Calculated properties

Ca2Cu2Ga (C2/c, monoclinic) was studied in r2SCAN, where its reflectance at a wavelength of 450 nm equals 61 %, its reflectance at a wavelength of 550 nm equals 65 %, its reflectance at a wavelength of 633 nm equals 67 % and its reflectance at a wavelength of 650 nm equals 68 %.
Within r2SCAN, FeAuAl2 (P4/mmm, tetragonal) is found to have a reflectance at a wavelength of 450 nm of 51 %, a reflectance at a wavelength of 550 nm of 53 %, a reflectance at a wavelength of 633 nm of 58 % and a reflectance at a wavelength of 650 nm of 60 %.